Simulation summary

When wurtzite-type GaN with strontium substituted on 4.17% and germanium on 4.17% of the cation sites (zero stress, one Ga44Sr2Ge2N48 special quasirandom structure (SQS)) is calculated with r²SCAN+rVV10 (remark: this method missed its lab check), the ε_∞ perpendicular to c is 5.52 and the ε_∞,∥ is 5.66.